DFT results

At the r2SCAN level, Y4Rh3Ir [P4/mmm, tetragonal] shows a bare conduction-electron plasma energy E_p of 4.16 eV, a localised surface plasmon Q factor (−ε_1/ε_2) for 633 nm light of 0.68, a percentage of solar radiation absorbed by an opaque slab of 39 %, a visible light transmission (VLT) through a 10 nm film of 47 % and an interband ε_2 averaged over 800–2500 nm of 39. At the r2SCAN level, SrMg6Ga2 [P4/mmm, tetragonal] shows a bare conduction-electron plasma energy E_p of 5.35 eV, a smallest principal value of unscreened ħω_p of 5.29 eV, a lowest bulk plasmon energy of 11.47 eV, a localised surface plasmon Q factor (−ε_1/ε_2) for 633 nm light of 0.71, a percentage of solar radiation absorbed by an opaque slab of 26 % and a visible light transmission (VLT) through a 10 nm film of 21 %. At the r2SCAN level, Ca2PtZn7 [P-4m2, tetragonal] shows a bare conduction-electron plasma energy E_p of 5.78 eV, a smallest principal value of unscreened ħω_p of 3.67 eV, a lowest bulk plasmon energy of 10.81 eV, a localised surface plasmon Q factor (−ε_1/ε_2) for 633 nm light of 2.0, a percentage of solar radiation absorbed by an opaque slab of 21 % and a visible light transmission (VLT) through a 10 nm film of 38 %. At the r2SCAN level, ScZrCoRh [F-43m, cubic] shows a bare conduction-electron plasma energy E_p of 4.09 eV, a lowest bulk plasmon energy of 13.22 eV, a percentage of solar radiation absorbed by an opaque slab of 47 %, a visible light transmission (VLT) through a 10 nm film of 27 % and an interband ε_2 averaged over 800–2500 nm of 25. According to r2SCAN, Ba4Ag3 [R-3m] has a bare conduction-electron plasma energy E_p of 2.82 eV, a lowest bulk plasmon energy of 2.02 eV, an optical transparency window width ΔE above the plasmon of 0.00 eV, a localised surface plasmon Q factor (−ε_1/ε_2) for 633 nm light of 0.36, a percentage of solar radiation absorbed by an opaque slab of 47 % and a visible light transmission (VLT) through a 10 nm film of 56 %. At the r2SCAN level, CaAu4Sn5 [Immm, orthorhombic] shows a bare conduction-electron plasma energy E_p of 4.36 eV, a smallest principal value of unscreened ħω_p of 3.41 eV, a lowest bulk plasmon energy of 12.10 eV, a localised surface plasmon Q factor (−ε_1/ε_2) for 633 nm light of 0.48, a percentage of solar radiation absorbed by an opaque slab of 34 % and a visible light transmission (VLT) through a 10 nm film of 25 %. At the r2SCAN level, La2IrZn3 [Cm] shows a bare conduction-electron plasma energy E_p of 3.29 eV, a smallest principal value of unscreened ħω_p of 2.67 eV, a lowest bulk plasmon energy of 12.62 eV, a localised surface plasmon Q factor (−ε_1/ε_2) for 633 nm light of 0.30, a percentage of solar radiation absorbed by an opaque slab of 39 % and a visible light transmission (VLT) through a 10 nm film of 27 %. At the r2SCAN level, Lu6Cu23 [Fm-3m, cubic] shows a bare conduction-electron plasma energy E_p of 4.02 eV, a lowest bulk plasmon energy of 13.10 eV, a localised surface plasmon Q factor (−ε_1/ε_2) for 633 nm light of 0.82, a percentage of solar radiation absorbed by an opaque slab of 28 %, a visible light transmission (VLT) through a 10 nm film of 33 % and an interband ε_2 averaged over 800–2500 nm of 51.